First-principles data

Compound & Space group & Case & Functional & Remark & Result \\
\hline
Cs2U3(HPO3)4(PO4)2 & C2/m & - & r2SCAN+U & - & shear modulus 13.8 GPa; Young's modulus 36.3 GPa; Poisson ratio 0.32; density 4.48 g/cm³; hydrostatic bulk modulus 26.6 GPa; universal anisotropy index 3.2 \\
tetragonal Cr8Mn & I4/mmm & - & DFT-r2SCAN & - & field gradient Vzz (Mn) 0.78 ×10²¹ V/m²; field gradient's asymmetry (Mn) 0.00; quadrupole coupling size (Mn) 6.19 MHz; highest NQR line (Mn) 1.86 MHz \\
monoclinic Ni2Ru2Rh & C2/m & - & DFT-r2SCAN & - & width of hyperbolic range 0.00 eV; mean interband ε2 from 800 to 2500 nm 103 \\
monoclinic EuZrF7 & P21 & 151Eu Mössbauer spectrum & DFT-r2SCAN & - & isomer shift against EuF3 (Eu) 1.9 mm/s \\
tetragonal Ti4AlGe7 & I-4m2 & - & DFT-r2SCAN & - & energy of formation -0.45 eV per atom \\
orthorhombic Ti3SiN & Cmcm & - & DFT-r2SCAN & - & reflectance (450 nm) 45 %; reflectance (550 nm) 48 %; reflectance (633 nm) 52 %; reflectance (650 nm) 53 % \\
AgAu2 & Cmcm & - & DFT-r2SCAN & - & states at Fermi level with spin-orbit coupling 0.26 per eV per atom \\
monoclinic Na3Tb2ScTe6 & C2/m & - & r2SCAN+rVV10 shifted to the HSE06 gap & 4f levels left out & computed onset above band gap 0.74 eV; onset of direct absorption at 10 per μm 2.53 eV; direct absorption at 589 nm 0.00 per μm; efficiency of an ideal solar cell 0.5 μm thick by direct absorption 9.5 % \\
orthorhombic BaSr2Ga2 & Cmc21 & - & r2SCAN+rVV10 & - & bulk modulus 19 GPa \\
orthorhombic Sr2ZrSe4 & Pbam & - & r2SCAN+rVV10 & - & bulk modulus 50 GPa \\
monoclinic Y4RuCl4 & C2/c & - & r2SCAN+rVV10 & - & electron mass (at 13° from the normal to the ab plane) 2.0 m_e; electron mass (at 13° from a) 3.8 m_e; electron mass (along b) 4.3 m_e \\
cubic ye'elimite (tetracalcium trialuminate sulfate) & - & - & DFT-r2SCAN & - & mean Bader charge (Ca) 1.66 e; mean Bader charge (Al) 2.57 e; mean Bader charge (S) 4.09 e; mean Bader charge (O) -1.63 e \\
Ta3MnGa2C2 & P3m1 & - & DFT-r2SCAN & - & resistivity times mean free path along worst axis 34.9 ×10⁻¹⁶ Ω m²; spin polarisation of current -22 % \\
α-eucryptite (LiAlSiO4) & - & - & DFT-HSE06 & - & computed band gap 7.03 eV \\
monoclinic FrMnP4O12 & P21 & - & r2SCAN+U & - & net moment 0.22 μB per atom \\
monoclinic Ba3TeO6 (barium orthotellurate) & P21/c & - & DFT-r2SCAN & - & hole mass (at 11° from c) 5.4 m_e; hole mass (along b) 7.2 m_e; hole mass (at 11° from the normal to the bc plane) 11 m_e \\
rhombohedral ZnMnTeSe & R3m & - & r2SCAN+rVV10 & - & elastic constant (C11) 86.5 GPa; elastic constant (C12) 41.0 GPa; elastic constant (C13) 34.4 GPa; elastic constant (C33) 84.0 GPa; elastic constant (C44) 15.9 GPa; elastic constant (C14) -6.6 GPa \\
orthorhombic RbTl2PbBr5 & Immm & - & r2SCAN+rVV10 & - & band centre from the valence band top (filled shells, Pb 6s) -6.66 eV; electrons per atom (filled shells, Pb 6p) 1.5; electrons per atom (filled shells, Br 4p) 5.5; band centre from the valence band top (filled shells, Br 4p) -2.04 eV \\
monoclinic La8RuPd2C & P2/m & - & DFT-r2SCAN & - & quadrupole coupling size (Pd) 140 MHz; highest NQR line (Pd) 40.2 MHz; field gradient Vzz (C) 0.20 ×10²¹ V/m²; field gradient's asymmetry (C) 0.07 \\
monoclinic Sc5Se5S2 & C2/m & - & DFT-r2SCAN & - & mean Bader charge (Sc) 1.79 e; mean Bader charge (Se) -1.27 e; mean Bader charge (S) -1.30 e \\
orthorhombic SiNCl & Pca21 & - & r2SCAN+rVV10 & - & elastic constant (C11) 148 GPa; elastic constant (C12) 6.9 GPa; elastic constant (C13) 22.3 GPa; elastic constant (C22) 32.6 GPa; elastic constant (C23) 8.4 GPa; elastic constant (C33) 194 GPa \\
rhombohedral KAgB2Cl8 & R-3 & - & DFT-r2SCAN & - & mean electron mass 1.10 electron masses \\
NiRuPt2 & Pmmm & - & r2SCAN+SOC & - & magnetic anisotropy constant 1.74 MJ/m³; magnetic anisotropy energy 0.30 meV per magnetic atom \\
orthorhombic Tl3NbSe2S2 & Fmm2 & - & r2SCAN+rVV10 shifted to the HSE06 gap & - & computed onset above band gap 0.23 eV; onset of direct absorption at 10 per μm 2.91 eV; direct absorption at 589 nm 0.00 per μm; efficiency of an ideal solar cell 0.5 μm thick by direct absorption 11.8 % \\